{"compound": "akimotoite (MgSiO3)", "space_group": "R-3", "system": "H substituting for O, 1 in 42", "method": "SevenNet-0 (machine-learned potential)", "substitutional energy [eV]": 4.96}